First-principles data

| Compound | System | Method | Remark | Result |
|---|---|---|---|---|
| a free-standing (100) film of 6 cation layers cut from non-polar orthorhombic (Pbcn) HfO2 | indexed on a 4.9 × 5.7 × 5.2 Å cell, with 1 × (O replaced by NH) on each face per 30 Å² cell | LDA on r2SCAN+rVV10 geometries | not checked against measurements; it may have no barrier to the lower form; only metastable | surface energy γ (mean of both faces, relative to the crystal and free NH3 and H2O at 0 K) 2.8 J m⁻²; formation energy relative to bulk monoclinic P21/c and gas-phase NH$_3$ and H$_2$O at 0 K 1062.1 meV per cation; reaction energy ΔE per replacement of O with NH on the pristine film, consuming NH$_3$ and releasing H$_2$O (negative if favourable) 1.323 eV |
| free-standing Hf$_{0.5}$Zr$_{0.5}$O$_2$ slab (parent phase: polar orthorhombic Pca21, orientation: (011), cation layers: 8) | polar axis c, Hf and Zr in alternate planes, at -3% biaxial strain, with 1 × (OH⁻ added on the positive face and H⁺ added on the negative face) per 35 Å² cell | LDA on r2SCAN+rVV10 geometries | not checked against measurements; it may have no barrier to the lower form; only metastable | surface energy γ (mean of both faces, relative to the equally strained crystal and free H2O at 0 K) 1.3 J m⁻²; excess energy over unstrained bulk monoclinic (P21/c) and gas-phase H$_2$O at 0 K 419.7 meV per cation |